DFT results

compound & space group & functional & remark & E_f [eV atom⁻¹] \\
\hline
Hg₅S₂Se₂Te & C2/m & r2SCAN meta-GGA & - & -0.10 \\
Be4Hg3S6Se & R3m & PET-OMat-S (machine-learned potential) & - & -0.51 \\
LiRhSi₂ & P2₁/m & PET-OMat-S (machine-learned potential) & doubtful & -0.44 \\
Fe₇AlN₂ & P4/mmm & PET-OMat-S (machine-learned potential) & - & -0.17 \\
V₄C₂GaSn & P6̄m2 & HSE06 hybrid DFT & - & -0.51 \\
In₃BP₃As & Amm2 & DFT-LDA & doubtful: it includes the strain energy of another functional's geometry & 0.06 \\
Hg3HfSe2Br6 & P21/c & PET-OMat-S (machine-learned potential) & - & -0.91 \\
Cd3HfRh8 & P3m1 & DFT (PBEsol) & - & -0.18 \\
CaLu₂O₄ & Fd3̄m & DFT-LDA & - & -3.75 \\
Zr₂AlB & R3̄m & HSE06 hybrid DFT & doubtful: it includes the strain energy of another functional's geometry & -0.45 \\
Ru2Co4PtGeSi4 & I4mm & MS1 & doubtful: it includes the strain energy of another functional's geometry & -0.36 \\
CsRb₃Pb₂Sn₂ & Pm & DFT-LDA & - & -0.22 \\
Rb2Au6SnPb & R3m & LAK & doubtful: it includes the strain energy of another functional's geometry & -0.35 \\
TiZr₃S₄Se₄ & P3m1 & rVV10 & - & -1.27 \\
MoIrRu₃Ni₃ & P4̄m2 & MACE-MPA-0 (machine-learned potential) & - & 0.02 \\
Sn₂SSe₃ & P1̄ & rev-vdW-DF2 & - & -0.37 \\
Rb₃NbTe₄ & I4̄3m & MACE-MPA-0 (machine-learned potential) & - & -0.82 \\
Pb₄Cd₄Se₂Te₃S₃ & Pm & DFT (PBEsol) & - & -0.40 \\
NaCaSb & F-43m & PET-MAD-S 1.6 (machine-learned potential) & - & -0.96 \\
Sr₂NiO₃F & P4/nmm & r2SCAN+rVV10 & - & -2.68 \\
Sr₃Ga₂O₆ & I4/mmm & vdW-DF & - & -2.64 \\
NbVZr2Ti4As4 & Amm2 & r2SCAN meta-GGA & - & -0.88 \\
InPO₄ & P6₂22 & r2SCAN meta-GGA & - & -2.13 \\
In3PBi2 & P4/mmm & DFT-LDA & doubtful: it includes the strain energy of another functional's geometry & 0.13 \\
Sn₅Ge₆C & P3m1 & MS2 & - & 0.37 \\
HfAu₄ & I4/m & DFT (PBEsol) & - & -0.45 \\
CrVZrN₃ & P3m1 & PET-OMat-S (machine-learned potential) & - & -1.04 \\
GeSc₂S₂Te₂ & Pmm2 & DFT (PBEsol) & - & -1.03 \\
PtAlNi & P3m1 & r2SCAN+rVV10 & doubtful: it includes the strain energy of another functional's geometry & -0.38 \\
SrIn5O8 & F-43m & DFT (PBEsol) & - & -1.78 \\
LuScTe₂ & P3̄m1 & rMS-RPBEl & doubtful: the cell isn't fully relaxed & -1.16 \\
MnNiGa₄ & P4/mmm & SCAN & doubtful: it includes the strain energy of another functional's geometry & -0.22 \\